Computed values

| Formula | Space group | Case | Theory | DOS near E_F (about ±0.4 eV) [states/eV per atom] |
|---|---|---|---|---|
| Al₂MoW₅ | P4̄m2, No. 115 | neutral Mo vacancy, 32-atom simulation cell | optB86b-vdW | 0.480 |